orthorhombic PdScAs (#62) by TPSS (remark: doubtful: it includes the strain energy of another functional's geometry) => formation energy per atom -1.1 eV atom⁻¹